Simulation summary

| compound | symmetry | case | method | remark | result |
|---|---|---|---|---|---|
| Ba$_{2}$PtNiO$_{6}$ | Fm$\bar{3}$m | - | WC | - | magnetic moment 0.40 Bohr magnetons per atom |
| CaLi4As2 | C2/m | on the lattice of CaLi4P2 | LMBJ | doubtful | electron band mass 0.47 m0 |